Calculated properties

PBE0-D3(BJ)/SMD//B3LYP-D4 with no outer waters run on equilibrium [Ru(C₃H₂O₄)₂(H₂O)₂]⁻ + C₃H₂O₄²⁻ ⇌ [Ru(C₃H₂O₄)₃]³⁻ + 2 H₂O in aqueous solution, ligand, in any protonation state: malonate (remark: the same calculation in ωB97M-V/SMD missed its lab check; the method's mean absolute error on like measurements is 10.0 log units) finished: base-10 logarithm of the binding constant K at 25 °C = 13.1
LC-ωPBE-D3(BJ)/SMD//B3LYP-D4 with no outer waters run on aqueous-phase reaction of [Ru(CH₂N₅)(H₂O)₅]⁺ with CH₂N₅⁻ giving [Ru(CH₂N₅)₂(H₂O)₄] + H₂O, ligand, in any protonation state: 5-aminotetrazolate (remark: the same calculation in ωB97M-V/SMD missed its lab check; the method's mean absolute error on like measurements is 10.4 log units) finished: base-10 logarithm of the binding constant K at 25 °C = 11.0
r2SCAN-D4/SMD//B3LYP-D4 with 12 explicit outer waters run on aqueous complexation reaction [CeF(H₂O)₇]³⁺ + F⁻ = [CeF₂(H₂O)₆]²⁺ + H₂O (remark: the same calculation in ωB97M-V/SMD missed its lab check; the method's mean absolute error on like measurements is 2.9 log units) finished: base-10 logarithm of the binding constant K at 25 °C = 8.2
ωB97M-V/SMD//B3LYP-D4 with no outer waters run on complexation equilibrium [Ba(H₂O)₉]²⁺ + C₃H₂O₄²⁻ ⇌ [Ba(C₃H₂O₄)(H₂O)₈] + H₂O in water, ligand, in any protonation state: malonate (remark: this method missed its lab check; the method's mean absolute error on like measurements is 9.3 log units) finished: base-10 logarithm of the binding constant K at 25 °C = 3.9, standard Gibbs free energy of reaction at 25 °C = -22.5 kJ mol⁻¹
LC-ωPBE-D3(BJ)/SMD//B3LYP-D4 with no outer waters run on formation of [InI₂(H₂O)₄]⁺ from [InI(H₂O)₅]²⁺ and I⁻ in water with loss of H₂O (remark: the same calculation in ωB97M-V/SMD missed its lab check; the method's mean absolute error on like measurements is 10.4 log units) finished: base-10 logarithm of the binding constant K at 25 °C = 7.7
ωB97M-V/SMD//B3LYP-D4 with 12 explicit outer waters plus a DLPNO-CCSD(T) correction found without them run on aqueous complexation equilibrium Cu(H₂O)₄⁺ + C₆H₁₈N₄ = Cu(C₆H₁₈N₄)⁺ + 4 H₂O, ligand, in any protonation state: triethylenetetramine (remark: the same calculation in ωB97M-V/SMD missed its lab check; the method's mean absolute error on like measurements is 2.3 log units) finished: base-10 logarithm of the binding constant K at 25 °C = 17.4
r2SCAN-D4/SMD//B3LYP-D4 with 12 explicit outer waters run on [VO(H₂O)₅]²⁺(aq) + C₂H₄O₇P₂⁴⁻(aq) ⇌ [VO(C₂H₅O₇P₂)(OH)(H₂O)₂]²⁻(aq) + 2 H₂O, ligand, in any protonation state: 1-hydroxyethane-1,1-diphosphonate (remark: the same calculation in ωB97M-V/SMD missed its lab check; the method's mean absolute error on like measurements is 2.9 log units; a structure keeps a stray imaginary mode) finished: base-10 logarithm of the binding constant K at 25 °C = 19.8
r2SCAN-D4/SMD//B3LYP-D4 with no outer waters run on aqueous-phase reaction of [Fe(H₃SiO₄)(H₂O)₅]⁺ with H₃SiO₄⁻ giving [Fe(H₃SiO₄)₂(H₂O)₄] + H₂O, ligand, in any protonation state: silicate (remark: the same calculation in ωB97M-V/SMD missed its lab check; the method's mean absolute error on like measurements is 10.1 log units) finished: base-10 logarithm of the binding constant K at 25 °C = 7.9
PBE0-D3(BJ)/SMD//B3LYP-D4 with no outer waters run on complexation reaction [Co(H₂PO₄)₂(H₂O)₄] + H₂PO₄⁻ → [Co(H₂PO₄)₃(H₂O)₃]⁻ + H₂O in water, ligand, in any protonation state: phosphate (remark: the same calculation in ωB97M-V/SMD missed its lab check; the method's mean absolute error on like measurements is 10.0 log units) finished: base-10 logarithm of the binding constant K at 25 °C = 4.6
DLPNO-CCSD(T)/CBS//B3LYP-D4 plus ωB97M-V/SMD solvation with no outer waters run on [Au(C₃H₄N₂)(H₂O)₃]³⁺(aq) + C₃H₄N₂(aq) ⇌ [Au(C₃H₄N₂)₂(H₂O)₂]³⁺(aq) + H₂O, ligand, in any protonation state: imidazole (remark: the same calculation in ωB97M-V/SMD missed its lab check; the method's mean absolute error on like measurements is 9.5 log units) finished: base-10 logarithm of the binding constant K at 25 °C = 21.6
ωB97M-V/C-PCM//B3LYP-D4 with no outer waters run on [Fe(H₂O)₆]³⁺(aq) + C₆H₁₅NO₃(aq) ⇌ [Fe(C₆H₁₅NO₃)(H₂O)₅]³⁺(aq) + H₂O, ligand, in any protonation state: triethanolamine (remark: the same calculation in ωB97M-V/SMD missed its lab check) finished: base-10 logarithm of the binding constant K at 25 °C = 23.3
r2SCAN-D4/SMD//B3LYP-D4 with no outer waters run on the aqueous equilibrium [Co(H2PO4)(H2O)5]²⁺ + H2PO4⁻ ⇌ [Co(H2PO4)2(H2O)4]⁺ + H2O, ligand, in any protonation state: phosphate (remark: the same calculation in ωB97M-V/SMD missed its lab check; the method's mean absolute error on like measurements is 10.1 log units) finished: base-10 logarithm of the binding constant K at 25 °C = 12.1
r2SCAN-D4/SMD//B3LYP-D4 with no outer waters run on reaction [CuI(H₂O)₄]⁺ + I⁻ ⇌ [CuI₂(H₂O)₃] + H₂O in aqueous solution (remark: the same calculation in ωB97M-V/SMD missed its lab check; the method's mean absolute error on like measurements is 10.1 log units) finished: base-10 logarithm of the binding constant K at 25 °C = 6.8
ωB97M-V/C-PCM//B3LYP-D4 with no outer waters run on solution-phase equilibrium H₃SiO₄⁻ + [Sc(H₃SiO₄)(H₂O)₅]²⁺ ⇌ [Sc(H₃SiO₄)₂(H₂O)₄]⁺ + H₂O (solvent: water), ligand, in any protonation state: silicate (remark: the same calculation in ωB97M-V/SMD missed its lab check) finished: base-10 logarithm of the binding constant K at 25 °C = 22.0
PBE0-D3(BJ)/SMD//B3LYP-D4 with no outer waters run on [Ga(H₂O)₆]³⁺(aq) + C₆H₁₅NO₃(aq) ⇌ [Ga(C₆H₁₅NO₃)(H₂O)₅]³⁺(aq) + H₂O, ligand, in any protonation state: triethanolamine (remark: the same calculation in ωB97M-V/SMD missed its lab check; the method's mean absolute error on like measurements is 10.0 log units) finished: base-10 logarithm of the binding constant K at 25 °C = 13.7